First-principles data

r²SCAN+rVV10 predicts that a zero-bias junction of w-Al<sub>0.67</sub>Sc<sub>0.33</sub>N(0001) with Ti-terminated TiN(111) on both sides (8 cation planes thick, ordered alloy with zigzag chains of the rarer cation, rock-salt TiN strained to fit the film, abrupt single-domain model, with 1/3 N removed and 1/3 O added for each outermost cation at its top interface, polarized toward the top interface) (remark: not checked against measurements; the electrode is strained by up to 5.6%) has a shift of the top interface's electron barrier from the stoichiometric interface's of -0.99 eV.

LDA on r²SCAN+rVV10 geometries predicts that the short-circuited W(110)/Pca2_1-Hf<sub>0.5</sub>Zr<sub>0.5</sub>O<sub>2</sub>(001)/W(110) heterostructure (8 cation planes thick, ordered alloy, bcc W strained to fit the film, single domain, polarization counted from cubic fluorite, with Si in place of all the outermost cations at its top interface, polarized away from the top interface) (remark: not checked against measurements; an interface reacted) has a shift of the top interface's electron barrier from the stoichiometric interface's of 0.32 eV.

PBEsol on r²SCAN+rVV10 geometries gives the short-circuited Mo(110)/Pca2_1-Hf<sub>0.5</sub>Zr<sub>0.5</sub>O<sub>2</sub>(001)/Mo(110) heterostructure (8 cation planes thick, ordered alloy, bcc Mo strained to fit the film, abrupt single-domain model, polarization counted from cubic fluorite, with 1/6 O removed for each outermost cation at its top interface, polarized toward the top interface) (remark: not checked against measurements) a shift of the top interface's electron barrier from the stoichiometric interface's of 0.13 eV.

PBEsol on r²SCAN+rVV10 geometries gives the short-circuited W(110)/Pca2_1-HfO<sub>2</sub>(001)/W(110) heterostructure (8 cation planes thick, bcc W strained to fit the film, abrupt single-domain model, polarization counted from cubic fluorite, with 1/2 H added for each outermost cation at its top interface, polarized away from the top interface) (remark: not checked against measurements) a shift of the top interface's electron barrier from the stoichiometric interface's of 0.12 eV.

PBEsol on r²SCAN+rVV10 geometries predicts that a shorted capacitor of polar (Pca21) Hf0.5Zr0.5O2 (001) between Ti-ended TiN(111) electrodes (8 cation planes thick, ordered alloy, rock-salt TiN strained to fit the film, abrupt single-domain model, polarization counted from cubic fluorite, with V in place of all the outermost cations and 1/2 O added for each outermost cation at its top interface, polarized toward the top interface) (remark: not checked against measurements; sensitive to spin; the reference film became distorted at an interface) has a shift of the top interface's electron barrier from the stoichiometric interface's of 1.34 eV.

TASK on r²SCAN+rVV10 geometries predicts that a wurtzite AlN(0001) film sandwiched between two Pt(111) electrodes under short-circuit boundary conditions (8 cation planes thick, fcc Pt strained to fit the film, single domain, with 1/3 F added for each outermost cation at its top interface, polarized away from the top interface) (remark: not checked against measurements; an interface reacted; an electrode reconstructed in the reference capacitor) has a shift of the top interface's electron barrier from the stoichiometric interface's of -0.46 eV.

r²SCAN+rVV10 predicts that the short-circuited Ru(0001)/Pca2_1-ZrO<sub>2</sub>(111)/Ru(0001) heterostructure (6 cation planes thick, hcp Ru strained to fit the film, abrupt single-domain model, polarization counted from cubic fluorite, with 1/2 H added for each outermost cation at its top interface, polarized away from the top interface) (remark: not checked against measurements) has a shift of the top interface's electron barrier from the stoichiometric interface's of 0.10 eV.

LDA on r²SCAN+rVV10 geometries predicts that a zero-bias junction of FE Hf<sub>0.5</sub>Zr<sub>0.5</sub>O<sub>2</sub>(001) (Pca2_1) with Ta-terminated TaN(111) on both sides (ordered alloy slab spanning 8 cation planes, NaCl-structure TaN constrained to the film's in-plane lattice, one domain, abrupt interfaces, 1/2 extra hydrogen per outermost cation at the top interface, P referenced to cubic fluorite and pointing away from that interface) (remark: not checked against measurements; an electrode reconstructed in the reference capacitor) has a shift of the top interface's electron barrier from the stoichiometric interface's of -0.08 eV.